Computed values

compound, symmetry, case, theory, remark, result
AlIr, #221, "one Cl atom captured by the Al monovacancy, Cl adjacent to 8 Ir and 6 Al", PBEsol on rescaled r2SCAN geometries, "not checked against measurements; the real crystal is probably full of vacancies, unlike this ideal one; the small cell strains the interstitial, raising its energy", "binding energy of interstitial Cl to the vacancy (positive if they attract, without zero-point energy) 4.28 eV; binding energy of interstitial Cl to the vacancy (positive if they attract, with zero-point energy from r2SCAN) 4.32 eV"
copper cluster (n = 6) on a bare alpha-phase MoO₃(010) substrate, -, "most stable structure located, not reacted with the substrate", DFT-PBEsol, the same calculation in r2SCAN+rVV10 missed its lab check; may include a change of the surface itself, binding energy per atom against isolated adatoms (positive if bound) 0.09 eV; energy per atom relative to the bulk metal 0.99 eV; binding energy per atom against free atoms (positive if bound) 3.09 eV; energy to split into adsorbed clusters of 4 and 2 atoms -0.24 eV; energy to split into adsorbed clusters of 3 and 3 atoms 0.78 eV
reaction AlH(CH₃)Cl* → AlHCl* + CH₃* on Al-terminated γ-TiAl(110), -, -, optB88-vdW//rev-vdW-DF2, the same calculation in rev-vdW-DF2 missed its lab check, activation barrier from the adsorbed reactant 0.49 eV; energy of the transition state relative to the gas-phase reactant -1.27 eV
SiC, #186, "4H phase, compressed in the [0001] direction, lateral and shear stresses relaxed", DFT (r2SCAN), past the first instability in r2SCAN, "lowest phonon frequency (over a small supercell's wavevectors without the translations, negative if imaginary, at 24% compressive strain) 2.83 THz"
B-Ta2O5, C2/c, "Se on O's site, on the 8f site with 2 Ta neighbours at a mean 1.92 Å", r2SCAN with HSE06 band edges, -, zero phonon line (hole capture at charge 0) 2.64 eV; relaxation energy (hole capture at charge 0) 0.98 eV; mean phonon energy (hole capture at charge 0) 51 meV; lower bound on the Huang Rhys factor (hole capture at charge 0) 19.4; classical barrier to nonradiative capture (hole capture at charge 0) 0.69 eV; emission width at 300 K (hole capture at charge 0) 0.61 eV
Ti substituting for Si at the coincidence interface of C54 TiSi2(001) with Ru(0001), -, "one antisite atom per 0.79 nm², matched at 1:3 surface cells, rotated by 29.9°, Ru strained by 2% and 1.4%, with a the shortest axis and c the longest", DFT (r2SCAN), "not checked against measurements; an idealized interface, with no sites tried inside the Ru; the conductor would break within itself first", free-surface segregation energy from a substitutional site in bulk TiSi2 (negative if bound) (antisite atom on the TiSi2 fracture surface) -1.55 eV
gaseous PbS2, -, name: lead disulfide, ωB97M-V//ωB97X-D3(BJ), -, S 3p share of the extra electron's orbital in the relaxed anion 72 %; Pb 6p share of the extra electron's orbital in the relaxed anion 12 %; Pb 6s share of the extra electron's orbital in the relaxed anion 11 %; root-mean-square radius of the extra electron's orbital in the relaxed anion 2.3 Å
otherwise H-covered Si(001)-2×1, -, "band of the bend of GeH bonded to Ge and two Si (2 modes per cell) at the reacting site after the step GeH4(g) → GeH3* + H* (at the two atoms of one dimer (bare Ge and bare Ge)), 2.4 nm² cell", DFT-PBEsol, the product may have lower forms, harmonic wavenumber (intensity-weighted mean) 540 cm-1
gaseous Bi(SiH3), -, name: (silyl)bismuth, ωB97M-V//ωB97X-D3(BJ), not checked against measurements, vertical ionization energy 7.70 eV; adiabatic ionization energy 7.52 eV; vertical electron affinity 1.53 eV; adiabatic electron affinity 1.62 eV; anion vertical detachment energy 1.68 eV
AlNi, #221, "freestanding 1.29 nm thick membrane with (100) surface orientation, made, 9 atomic planes, both outermost planes Al, [011] transport at 300 K", PBEsol on rescaled r2SCAN geometries, not checked against measurements, ballistic conductance per width (Fermi level shifted by -0.2 eV) 17.4 G₀/nm; ballistic conductance per width (Fermi level shifted by -0.1 eV) 16.1 G₀/nm; ballistic conductance per width (Fermi level shifted by +0.1 eV) 17.1 G₀/nm; ballistic conductance per width (Fermi level shifted by +0.2 eV) 17.9 G₀/nm
"SiCl₂N(C(CH₃)(NCH₃))(CH₃) surface species on (100)-oriented, Ni-terminated delta-Ni₂Si (axes chosen so that b < a < c)", -, -, optB88-vdW//rev-vdW-DF2, the same calculation in rev-vdW-DF2 missed its lab check, "formation energy (against CH4(g), NH3(g), SiH4(g), HCl(g) and H2(g)) -0.28 eV"
H₃PO₄-facilitated water attack on cluster-modeled SiCN (Si(CH₂SiH₃)(OH)₂-NHSiH₃) with Si-N bond rupture in an aqueous medium, -, "plus 3 explicit H2O, etchant conc. 1 M, proceeding associatively", ωB97M-V/SMD//B3LYP-D4, "this method missed its lab check; in ωB97M-V/SMD it lies below a neighboring minimum, so is no barrier from that side", "Gibbs energy of the second transition state relative to the separated reactants (H transfer, 25 °C) 27.7 kJ/mol"
"P42/nmc tetragonal HfO₂, Er on 6.25% of cation sites, compensating O vacancies on 1.56% of O sites", -, "zero stress, one Hf₃₀Er₂O₆₃ special quasirandom structure (SQS)", DFT (r2SCAN), the same calculation in r2SCAN+rVV10 missed its lab check; the tetragonal cell has distorted in this method, energy relative to the polar Pca21 phase 43.6 meV per formula unit
MeCHO adsorbed on bare TiN(100), -, "molecular adsorbate, areal density 0.86 nm⁻²", r2SCAN+rVV10, this method missed its lab check, adsorption energy (negative if bound) -1.44 eV
the intermediate in the aqueous cleavage of the Y-O bond of Y(OH)2(H2O)-OY(OH)2(H2O) (a cluster model of Y2O3) by HF, -, "3 further explicit waters, etchant at 1 mol/L, a path on which the metal first binds the new group; at this point: with the bond whole and a new group other than water on the metal", B3LYP-D4/C-PCM, -, Y-O distance (bond to the leaving group) 2.259 Å; Y-F distance (new bond) 2.117 Å; angle between the new bond and the bond to the leaving group 129 degrees
gas-phase reaction Pt(CH₂CHCH₂)₂ + HCOOH → Pt(CH₂CHCH₂)(HCOO) + CH₃CHCH₂, -, -, ωB97M-V//ωB97X-D3(BJ), this method missed its lab check on transition metals' reaction enthalpies, reaction enthalpy at 298 K -7.0 kJ/mol; Gibbs energy of reaction at 100 °C and 1 bar -13.6 kJ/mol; Gibbs energy of reaction at 200 °C and 1 bar -15.3 kJ/mol; Gibbs energy of reaction at 300 °C and 1 bar -16.8 kJ/mol; Gibbs energy of reaction at 400 °C and 1 bar -18.3 kJ/mol
Pca2₁ Hf₀.₅Zr₀.₅O₂ with 6.25% Ti on the cation sites, -, "(001) film, 0% biaxial strain, Hf₁₅Zr₁₅Ti₂O₆₄ SQS cell, homogeneous polarization switching with polar and spacer layers interchanged", DFT-PBEsol, the same calculation in r2SCAN+rVV10 missed its lab check; real films switch at far lower fields, intrinsic coercive field from the path's steepest slope (forward) 13.0 MV/cm; intrinsic coercive field from the path's steepest slope (backward) 12.5 MV/cm
wurtzite AlN with 33.3% In on the cation sublattice, -, "zero stress, one Al₃₂In₁₆N₄₈ special quasirandom structure (SQS), single-domain", hybrid DFT (HSE06), the same calculation in r2SCAN+rVV10 missed its lab check, "piezoelectric constant d33 5.4 pm/V; piezoelectric constant d31 -2.5 pm/V; piezoelectric constant d15 -4.1 pm/V; piezoelectric constant d33,f of a clamped film (along c) 3.84 pm/V"
"dried amorphous SiO₂ surface with strained, exposed Si and a free OH density of 1.4 nm⁻²", -, "surface O atom (bonded to Si, and to Mo of the adsorbate; 0.9 Å below the adsorbate-free surface's top heavy atom) beside reacted Mo(NMe2)4 (split into C6H18MoN3 (on O) and C2H6N (on Si)), 0.69 nm⁻² coverage", r2SCAN+rVV10, "one small patch, and a learned potential made the glass; the surface is metastable, as it has a lower form; other products may be lower", bond length O-Si 1.57 Å; bond length O-Mo (to the adsorbate) 2.15 Å
elementary step HCpEt* → CpEt* + H* on the (101̄1) surface of ruthenium, -, EtCpH: 1-ethylcyclopentadiene, RPBE//rev-vdW-DF2, not checked against measurements, reaction energy (each species adsorbed separately) -0.59 eV
gas-phase dissociative ionization e⁻ + ZnMeEt → ZnEt + CH3⁺ + 2 e⁻, -, -, r2SCAN-D4//ωB97X-D3(BJ), not checked against measurements, thermochemical threshold energy at 0 K 13.01 eV
rutile TiO2 with 1 Al for Ti and 1 interstitial H in 16 formula units, -, "lowest arrangement found, stress-free, space group P1", r2SCAN+rVV10, not checked against measurements; the rutile cell can't hold a distortion that may lower it, share of O in the valence band edge 0.98; share of Ti in the conduction band edge 0.95; share of O in the conduction band edge 0.05
the gas-phase reaction NI3 → NI2 + I, -, -, ωB97M-V//PBE0-D3(BJ), not checked against measurements, bond dissociation enthalpy at 298 K 89.8 kJ/mol; Gibbs energy of reaction at 298 K and 1 bar 49 kJ/mol; Gibbs energy of reaction at 500 K and 1 bar 21 kJ/mol; Gibbs energy of reaction at 700 K and 1 bar -7 kJ/mol
gaseous BH(AsH3), -, name: (arsine)hydridoboron, ωB97M-V//ωB97X-D3(BJ), "not checked against measurements; a ground state's spin is unsure; a species has a lower, rearranged form; the neutral has a lower form", vertical ionization energy 6.96 eV; adiabatic ionization energy (the cation is rearranged) 6.08 eV; vertical electron affinity 0.21 eV; adiabatic electron affinity (the anion is rearranged) 3.87 eV
gaseous BBrI2, -, name: bromodiiodoborane, binary-encounter-Bethe (BEB) theory on Hartree-Fock orbitals with an ωB97M-V threshold, not checked against measurements, peak total electron-impact ionization cross section 15.6 Å²; electron energy at the peak of the ionization cross section 58 eV
an isolated pair of neutral He and Cu atoms, -, "lowest electronic state found, relative to the separate atoms", scalar-relativistic PBE0, not checked against measurements, interaction energy (2 Å apart) 0.301 eV; interaction energy (2.2 Å apart) 0.195 eV; interaction energy (2.4 Å apart) 0.123 eV; interaction energy (2.6 Å apart) 0.075 eV; interaction energy (2.8 Å apart) 0.044 eV
gaseous Rh(CH2CHCH2)(C2H5)I(CO)2, -, -, ωB97X-D3(BJ), -, dipole moment 5.47 D
amorphous InGaZnO₄, -, "O atom (bonded to 2 In and 1 Ga at 1.81 to 2.12 Å), pristine, quenched model 3", HSE06 on r2SCAN geometries, such values missed their lab check; a learned potential made the glass, quadrupole coupling C_Q of ¹⁷O 5.67 MHz
"loss of one Cl atom from adsorbed AlClI₂ to the Al/Rh-terminated RhAl(110) surface, leaving AlI₂* and Cl*", -, -, optB88-vdW//rev-vdW-DF2, this method puts whole depositions too far uphill; a pose with a barely broken bond is lower, reaction energy (each species adsorbed separately) 0.08 eV
CdI2-type HfS₂, -, "Bᵢ, Δμ_i = 0 for all elements, relative to the elemental phases", r2SCAN+rVV10 with HSE06 band edges, a lower state may be missing; the guest may have taken a host atom's site; not converged with the cell's size; not checked against measurements, formation energy with Fermi level in mid gap 1.16 eV; most stable charge with Fermi level in mid gap 3 e
"H_i defect in amorphous In-Ga-Zn oxide, cation ratio In:Ga:Zn = 2:1:3", -, -, DD-PBE0, a learned potential made the glass; not checked against measurements, "standard deviation over samples of the transition level (+1/-1, between each charge's most stable site, counting only the hydride at -1) 0.11 eV"
"Si(001)/SiO₂ interface, model 3", -, "Si dangling bond (backed by three Si, a model of the Pb1 centre) near the interface, z = 1.1 Å into Si, with z = 0 at interface 1", DFT (r2SCAN), one site in one model; shallow levels aren't counted, stable charge across the gap of Si 0.00 e